Simulation summary

With PBEsol+D3(BJ), we obtain for hexagonal boron phosphide (space group #194) a formation energy of 0.6 eV/atom. Experiment gives BP (cubic, F-43m) a formation enthalpy of -27.6 kcal/mol (298 K).